r²SCAN run on MnP-type NiSi(010) / 4 atomic planes of rock-salt TiN(001) / MnP-type NiSi(010) junction, written from the bottom layer up, lattice-matched with 5:16:5 surface cells, strains up to 3%, close-packed rows misoriented by 3° at the lower interface and 3° at the upper (remark: an idealized interface; a lead's crystal is distorted beside the interface; a lower structure may exist) finished: sum of net atomic Bader charges in the bottom NiSi per unit area = 0.0 e/nm², net charge per unit area of the TiN from Bader analysis = 0.0 e/nm², upper-NiSi net Bader charge per unit area = 0.1 e/nm²
r²SCAN + Landauer transport run on Ru at the Σ5(001) twist GB in fcc Rh, on Rh sites, solute coverage 2.77 atoms/nm² (remark: this method missed its lab check on pure metals' clean boundaries; may not be converged) finished: solute contribution to the specific grain boundary resistance = 0.030 fΩ m², resistance–area product (RA) = 0.429 fΩ m², electron reflection coefficient R (mean) = 50.5 %, G/A (Landauer) = 1.178 ×10¹⁵ S/m²
HSE06 run on oxygen vacancy (V_O) close to the interface of gallium-terminated GaAs(001) with HfO₂, 3.5 Å into the amorphous HfO2 from interface 2, the lower cation-terminated (001) face of GaAs against HfO2, at a site bonded to 2 Hf (remark: one site in one model; one charge is only metastable; includes a wider rearrangement of the stack; the defect moves or rebonds away from this site; a lower structure may be missing; this method missed its lab check) finished: energy of the +2/+1 transition level relative to the valence-band edge of GaAs = 2.53 eV, thermodynamic transition level (+2/+1), energy below the conduction band edge of GaAs = -1.28 eV, thermodynamic charge-state transition energy (+2/+1) measured from the valence band top of amorphous HfO₂ = 4.70 eV, E_C − E_t (+2/+1, a-HfO₂) = 0.85 eV, energy of the +2/0 transition level relative to the valence-band edge of GaAs = 2.28 eV, thermodynamic transition level (+2/0), energy below the conduction band edge of GaAs = -1.03 eV
rev-vdW-DF2 run on Pd in place of one Sc atom 4.8 Å below the Sc-terminated ScSi(010) surface, axes c < a < b (remark: this method missed its lab check on pure metals) finished: Pd_Sc defect formation energy with chemical potentials from solid Pd and solid Sc = 1.50 eV
LAK with a full core hole on r²SCAN geometries run on low-density a-InGaZnO₄ (ρ = 5.53 g/cm³), O atom (of a hydroxyl; neighbours Zn at 1.97 Å (which has 4 O), Ga at 2.21 Å (5 O), In at 2.25 Å (6 O); H at 0.968 Å; 0.97 Å from the defect) at interstitial H (charge +1; as a hydroxyl; nearest metals Zn at 2.5 Å, Ga at 2.7 Å, In at 2.8 Å, Zn at 2.9 Å and Zn at 3.0 Å), smeared by 1 eV, energy axis anchored to the peak position measured for ZnO (remark: such values missed their lab check; a learned potential made the glass) finished: O K-edge absorption onset at a cross section of 0.25 Mb = 533.19 eV, center of gravity of the O K-edge absorption from 528 to 548 eV = 539.33 eV, O K-edge XAS peak position (1st of 3 peaks) = 535.8 eV, energy of the 2nd of 3 peaks in the O K-edge XANES = 539.4 eV, position of the 3rd of 3 oxygen K-edge X-ray absorption peaks = 541.8 eV
HSE06 ΔSCF on r²SCAN+rVV10 geometries run on fluorinated monoclinic HfO2(-111), with 18.3 F per nm², Cl atom (bonded to Ta, and to Hf of the surface) of intact adsorbed TaCl5, coverage 0.76 per nm² (remark: its lab check passed, but had no case like this; the surface is metastable, as it has a lower form; partly dissociated, with a bond stretched by over 18%; a bond of the surface opens) finished: E_B(Cl 2p3/2) (adsorbate-free surface E_vac = 0, calibrated to one experimental line) = 206.26 eV
r²SCAN run on quartz (silicon dioxide) (P3₂21), Mg_{Si}-P_{Si}, total magnetization (μB): 0 for q = +1, 1 for q = 0, metastable minimum for q = 0 (remark: it has rearranged away from the named sites; the spin is unsure; one charge would lose its carrier to a band; such values missed their lab check) finished: Franck–Condon shift d_FC in charge state 0, from the geometry of charge state +1 = 5.34 eV
r²SCAN ΔSCF on r²SCAN+rVV10 geometries run on clean NiSi(010) (Pnma setting, b the shortest axis), C atom (bonded to O and Ni, and to Ni of the surface; one of 2 alike) of intact adsorbed Ni(CO)4, adsorbed at an areal density of 0.89/nm² (remark: not checked against measurements; the thin slab distorts; the surface is metastable, as it has a lower form; partly dissociated, with a bond stretched by over 18%; at best metastable, as a reacted form is lower) finished: C 1s CLS with the bare substrate's work function added, vs. gaseous Ni(CO)₄ (C site bonded to O and Ni) = -3.26 eV, initial-state part of the C 1s shift (relative to C bonded to O and Ni in gaseous Ni(CO)4, after adding the adsorbate-free surface's work function) = 0.01 eV, final-state (screening) part of the C 1s shift (relative to C bonded to O and Ni in gaseous Ni(CO)4, after adding the adsorbate-free surface's work function) = -3.27 eV